| Crystal | Symmetry | Theory | Result |
|---|---|---|---|
| Zr2MoAu | P4/mmm | DFT-PBEsol | electron-phonon-coupling-weighted log-average phonon energy 13.0 meV; clean-limit London penetration depth 52 nm; intrinsic coherence length ξ0 255 nm; superconducting gap variation over the Fermi surface 68 %; product λ⟨ω²⟩ of EPC constant and mean square phonon frequency 154 meV² |
| Li₃IrAl₂ | P3̄m1 | DFT-PBEsol | electron-phonon-coupling-weighted log-average phonon energy 17.5 meV; clean-limit London penetration depth 43 nm; intrinsic coherence length ξ0 335 nm; superconducting gap variation over the Fermi surface 42 %; product λ⟨ω²⟩ of EPC constant and mean square phonon frequency 363 meV² |
| LiAl₂B₄ | Immm | DFT-r2SCAN | electron-phonon-coupling-weighted log-average phonon energy 56.4 meV; r2SCAN-calculated λ × mean-squared phonon energy 1116 meV² |
| CoPdBe₂ | P4/mmm | DFT-PBEsol | electron-phonon-coupling-weighted log-average phonon energy 28.2 meV; product λ⟨ω²⟩ of EPC constant and mean square phonon frequency 191 meV² |
| Hf₂Zr₃S₃ | P6̄m2 | DFT-PBEsol | electron-phonon-coupling-weighted log-average phonon energy 16.8 meV; clean-limit London penetration depth 128 nm; intrinsic coherence length ξ0 632 nm; product λ⟨ω²⟩ of EPC constant and mean square phonon frequency 181 meV² |
| NbP (niobium phosphide) | P6₃/mmc | DFT-PBEsol | electron-phonon-coupling-weighted log-average phonon energy 22.5 meV; product λ⟨ω²⟩ of EPC constant and mean square phonon frequency 275 meV² |
| Li₂Cu₃Be | P4/mmm | DFT-PBEsol | electron-phonon-coupling-weighted log-average phonon energy 18.7 meV; product λ⟨ω²⟩ of EPC constant and mean square phonon frequency 277 meV² |
| Zr₆IrPb₂ | P6̄2m | DFT-PBEsol | electron-phonon-coupling-weighted log-average phonon energy 9.6 meV; clean-limit London penetration depth 71 nm; intrinsic coherence length ξ0 71 nm; superconducting gap variation over the Fermi surface 47 %; product λ⟨ω²⟩ of EPC constant and mean square phonon frequency 132 meV² |
| BaInSn₃ | I4mm | DFT-PBEsol | electron-phonon-coupling-weighted log-average phonon energy 5.2 meV; clean-limit London penetration depth 49 nm; intrinsic coherence length ξ0 469 nm; superconducting gap variation over the Fermi surface 47 %; product λ⟨ω²⟩ of EPC constant and mean square phonon frequency 47 meV² |
| YScIr₂ | P4/mmm | DFT-PBEsol | electron-phonon-coupling-weighted log-average phonon energy 12.1 meV; product λ⟨ω²⟩ of EPC constant and mean square phonon frequency 29 meV² |
| Hf₃Nb₄Ag | P4/mmm | DFT-PBEsol | electron-phonon-coupling-weighted log-average phonon energy 14.2 meV; clean-limit London penetration depth 61 nm; intrinsic coherence length ξ0 39 nm; superconducting gap variation over the Fermi surface 50 %; product λ⟨ω²⟩ of EPC constant and mean square phonon frequency 226 meV² |
| Ba₅Ga | P4/mmm | DFT-PBEsol | electron-phonon-coupling-weighted log-average phonon energy 3.0 meV; clean-limit London penetration depth 121 nm; intrinsic coherence length ξ0 51 nm; superconducting gap variation over the Fermi surface 80 %; product λ⟨ω²⟩ of EPC constant and mean square phonon frequency 27 meV² |
| RbIrAs | P4/nmm | DFT-PBEsol | electron-phonon-coupling-weighted log-average phonon energy 11.6 meV; product λ⟨ω²⟩ of EPC constant and mean square phonon frequency 77 meV² |
| YMgPb | I4/mmm | DFT-PBEsol | electron-phonon-coupling-weighted log-average phonon energy 13.1 meV; product λ⟨ω²⟩ of EPC constant and mean square phonon frequency 51 meV² |
| YTaC₂ | R3̄m | DFT-PBEsol | electron-phonon-coupling-weighted log-average phonon energy 30.6 meV; product λ⟨ω²⟩ of EPC constant and mean square phonon frequency 533 meV² |
| InSn3Te4 | Pm-3m | DFT-PBEsol | electron-phonon-coupling-weighted log-average phonon energy 8.7 meV; clean-limit London penetration depth 94 nm; intrinsic coherence length ξ0 642 nm; product λ⟨ω²⟩ of EPC constant and mean square phonon frequency 46 meV² |
| NaY2Po3 | P-3m1 | DFT-PBEsol | electron-phonon-coupling-weighted log-average phonon energy 8.0 meV; product λ⟨ω²⟩ of EPC constant and mean square phonon frequency 41 meV² |
| BiNiTe | P2₁3 | DFT-PBEsol | electron-phonon-coupling-weighted log-average phonon energy 11.6 meV; product λ⟨ω²⟩ of EPC constant and mean square phonon frequency 60 meV² |
| Ra₄AuHg₂Tl | R3̄m | DFT-PBEsol | electron-phonon-coupling-weighted log-average phonon energy 5.1 meV; clean-limit London penetration depth 58 nm; intrinsic coherence length ξ0 1344 nm; product λ⟨ω²⟩ of EPC constant and mean square phonon frequency 17 meV² |
| Lu2AuN2 | I4/mmm | DFT-PBEsol | electron-phonon-coupling-weighted log-average phonon energy 20.9 meV; product λ⟨ω²⟩ of EPC constant and mean square phonon frequency 324 meV² |
| Li₂AgAl | F4̄3m | DFT-PBEsol | electron-phonon-coupling-weighted log-average phonon energy 19.6 meV; product λ⟨ω²⟩ of EPC constant and mean square phonon frequency 263 meV² |
| Ni₄PdGaAs | P4/mmm | DFT-PBEsol | electron-phonon-coupling-weighted log-average phonon energy 14.2 meV; product λ⟨ω²⟩ of EPC constant and mean square phonon frequency 28 meV² |
| Nb₃Sb | Pm3̄n | DFT-PBEsol | electron-phonon-coupling-weighted log-average phonon energy 19.6 meV; product λ⟨ω²⟩ of EPC constant and mean square phonon frequency 149 meV² |
| LuCd₂ | P6/mmm | DFT-PBEsol | electron-phonon-coupling-weighted log-average phonon energy 8.6 meV; clean-limit London penetration depth 39 nm; intrinsic coherence length ξ0 3460 nm; product λ⟨ω²⟩ of EPC constant and mean square phonon frequency 40 meV² |
| ZrBeSi | P6₃/mmc | DFT-PBEsol | electron-phonon-coupling-weighted log-average phonon energy 29.2 meV; product λ⟨ω²⟩ of EPC constant and mean square phonon frequency 186 meV² |
| TiP (titanium phosphide) | P6₃/mmc | DFT-PBEsol | electron-phonon-coupling-weighted log-average phonon energy 28.9 meV; product λ⟨ω²⟩ of EPC constant and mean square phonon frequency 187 meV²; thermodynamic critical field Hc at 0 K 0 mT |
| LaBe | P6₃/mmc | DFT-PBEsol | electron-phonon-coupling-weighted log-average phonon energy 11.6 meV; clean-limit London penetration depth 54 nm; intrinsic coherence length ξ0 2955 nm; product λ⟨ω²⟩ of EPC constant and mean square phonon frequency 191 meV² |
| YAl2Si2 | P-3m1 | DFT-PBEsol | electron-phonon-coupling-weighted log-average phonon energy 20.9 meV; product λ⟨ω²⟩ of EPC constant and mean square phonon frequency 208 meV² |
| La4Mg | I4/m | DFT-PBEsol | electron-phonon-coupling-weighted log-average phonon energy 6.7 meV; clean-limit London penetration depth 83 nm; intrinsic coherence length ξ0 25 nm; superconducting gap variation over the Fermi surface 15 %; product λ⟨ω²⟩ of EPC constant and mean square phonon frequency 77 meV² |
| BaSrBiSb2 | Imm2 | DFT-PBEsol | electron-phonon-coupling-weighted log-average phonon energy 6.1 meV; clean-limit London penetration depth 75 nm; intrinsic coherence length ξ0 78 nm; superconducting gap variation over the Fermi surface 68 %; product λ⟨ω²⟩ of EPC constant and mean square phonon frequency 66 meV² |
| HfRhGe | P-62m | DFT-r2SCAN | electron-phonon-coupling-weighted log-average phonon energy 10.7 meV; λL (clean limit, r2SCAN) 90 nm; clean-limit coherence length (r2SCAN) 73 nm; r2SCAN superconducting gap anisotropy on the Fermi surface 84 %; r2SCAN-calculated λ × mean-squared phonon energy 139 meV² |
| NaPdH3 | Pm-3m | DFT-r2SCAN | electron-phonon-coupling-weighted log-average phonon energy 92.5 meV; λL (clean limit, r2SCAN) 33 nm; clean-limit coherence length (r2SCAN) 5052 nm; r2SCAN-calculated λ × mean-squared phonon energy 5104 meV² |